Calculated properties

CaAg2SiSe4 (I222), Li on Ca's site, in the growth that favours it most by r²SCAN+rVV10 with HSE06 band edges (remark: Its formation energy is below zero at every Fermi level, so either the crystal takes up this defect in bulk, or a competing phase that would limit it isn't listed) → defect formation energy at the valence band maximum (q = 0) -0.57 eV, defect formation energy at the valence band maximum (q = -1) -0.55 eV
monoclinic ZrKCsS₃ (C2/c), point defect Tb_{K} by DD-RSH-CAM (remark: further charges may be stable; 4f levels left out) → (+1/+2) double donor level above the valence band 2.94 eV, (+1/+2) double donor level below the conduction band 1.07 eV
(111)-oriented orthorhombic IrVTi₂ surface (Ama2), top layer TiV, then 2 Ir by r2SCAN → electron work function 3.9 eV
(110)-oriented orthorhombic BeZnTe₂ surface (Pmn2₁), top layer BeZnTe2, then BeZnTe2, from the bulk band edges by r²SCAN+rVV10 → conduction band minimum below the vacuum level 3.1 eV
(101̄4)-oriented rhombohedral In₂Mg₃Se₆ surface (R3), top layer a half layer of Mg, then 2 Se and, on the other side, top layer a half layer of Mg, then Se by r²SCAN+rVV10 → mean surface energy γ 0.65 J m⁻², mean tensile surface stress averaged over in-plane directions 0.3 N/m
triclinic Hf₃Lu₄O₁₂ (P1̄), point defect Luᵢ by r²SCAN with HSE06 band edges (remark: further charges may be stable) → zero-phonon line for hole capture in charge state +2 4.52 eV, Franck–Condon shift for hole capture at charge +2 0.81 eV, mean phonon energy Eph for capture of a hole by the +2 charge state 59 meV, lower limit on the Huang–Rhys factor for hole capture by a center of charge +2 13.7, classical barrier for nonradiative hole capture in charge state +2 4.22 eV, PL peak position for radiative hole capture by the +2 charge state 3.71 eV
tetragonal Ga₂ZnSiAs₄ (I4̄2m), point defect Li_{Zn} by HSE06 → (-1/0) acceptor level above the valence band 0.02 eV, (-1/0) acceptor level below the conduction band 1.66 eV
(103)-oriented tetragonal strontium bismuth tantalum oxide surface, top layer a half layer of SrO₂, then TaO₃, from the bulk band edges by HSE06 → conduction band minimum below the vacuum level 2.9 eV [expt.: SrBi2Ta2O9 (Cmc21): electron affinity = 3.4 eV (film, XPS)]
rutile titanium(IV) oxide, point defect Au_{Ti} by r²SCAN with HSE06 band edges (remark: further charges may be stable) → 300 K emission peak width (FWHM) for capture of a CBM electron by the +1 charge state 0.61 eV
InₓAl₁₋ₓN (x = 0.117) (P6₃mc), substitutionally disordered alloy by r2SCAN → E_mix 29.4 meV per atom, regular-solution coefficient of the mixing energy 0.572 eV per shared site, ρ 3.89 g cm⁻³, relative volume deviation from Vegard's law -0.1 %
gersdorffite-P213 (nickel arsenide sulfide), (210)-oriented surface, top layer 2 As, then 2 Ni by r2SCAN → Δz of surface As (positive away from the slab center) -0.08 Å
(110)-oriented orthorhombic copper(I) dicyanamide surface (Cmcm), top layer N, then 2 C, from the bulk band edges by HSE06 → ionization energy 6.6 eV
orthorhombic scandium sesquiselenide (Fddd), point defect Scᵢ, in the growth that favours it most by r²SCAN with HSE06 band edges (remark: further charges may be stable) → formation energy with the Fermi level at midgap -1.41 eV
orthorhombic Cd₂MgSe₂S (Cmc2₁), point defect V_{Se} by r²SCAN+rVV10 with HSE06 band edges → (0/+2) transition level above the valence band 1.19 eV, (0/+2) transition level below the conduction band 1.28 eV
zircon-type ZrSiO₄, Mn interstitial migration, charge state +3, unpaired electrons: 4 by HSE06 → migration energy along [0 0 1] 0.74 eV
monoclinic Al₁₃Os₄ (C2/m), Al interstitial migration, path: the easiest that leads in all three directions by r²SCAN on a learned potential's paths → 3D migration barrier 1.36 eV
tetragonal Ir₃Si (I4/mcm), dilute point defect B_{Si} by r2SCAN (remark: with a chemical potential of -1.7 eV for the replaced atom) → solution energy relative to the elemental solute 0.59 eV
(100)-oriented L21 MnRu₂Si surface, top layer MnSi, then 2 Ru by r2SCAN → electron work function 3.1 eV
O1-nickel(IV) oxide, point defect Liᵢ by r²SCAN+rVV10 with HSE06 band edges → (0/+1) donor level above the valence band 2.40 eV, (0/+1) donor level below the conduction band 0.09 eV
Cu2O (Pn-3m), Cl on O's site by HSE06 → μ_spin(q = +1) 0 μB
UTcC2 (Pnma), (100) surface, ending in UTc over C by r2SCAN → sphere-integrated magnetic moment of the topmost uranium atoms 1.80 μB
magnesium monoxide, neutral point defect V_{O}, O-rich by r2SCAN → formation energy before relaxation 7.41 eV, total magnetic moment change ΔM 0.0 μB
bixbyite diindium trioxide, Hᵢ–Fᵢ by PBE0 → (0/+1) donor level above the valence band 0.66 eV
hexagonal zinc monosulfide, point defect V_{S} by r²SCAN with HSE06 band edges (remark: further charges may be stable) → PL band width W(300 K) for hole capture by the +1 state 0.58 eV
tetragonal dilithium cyanamide (I4/mmm), point defect O_{N} by r²SCAN with HSE06 band edges → zero-phonon line for hole capture in charge state 0 2.88 eV, Franck–Condon shift for hole capture at charge 0 2.35 eV, mean phonon energy Eph for capture of a hole by the 0 charge state 82 meV, lower limit on the Huang–Rhys factor for hole capture by a center of charge 0 28.8, classical barrier for nonradiative hole capture in charge state 0 0.03 eV
Cu2HgSiTe3S (Cm), Co on Cu's site, in the growth that favours it most by r²SCAN+rVV10 with HSE06 band edges (remark: further charges may be stable) → formation energy with the Fermi level at midgap 1.16 eV
(100)-oriented tetragonal Ru₂HfY surface (P4/mmm), top layer a half layer of YHf, then 2 Ru by r2SCAN → E_surf 2.5 J m⁻²
tetragonal cuprous aluminum tetrabromide (P4̄2c), point defect Si_{Al} by r²SCAN+rVV10 with HSE06 band edges → PL band width W(300 K) for hole capture by the 0 state 0.55 eV
monoclinic AlIn₃N₄ (Cm), neutral point defect V_{In}, site 2a at 0 0 0, In-rich by r2SCAN → formation energy E_f 4.8 eV
β-MoGe2 (I4/mmm), (110) surface, ending in MoGe2 over MoGe2 by r2SCAN → directionally averaged tensile surface stress 1.1 N/m
(001)-oriented tetragonal BiSm₂O₂ surface (I4/mmm), top layer Bi, then Sm by r2SCAN → electron work function 5.0 eV
orthorhombic MgBi₂O₅ (Pbca), point defect Hᵢ by DD-RSH-CAM (remark: further charges may be stable) → (-1/+1) transition level above the valence band 1.93 eV, (-1/+1) transition level below the conduction band 0.46 eV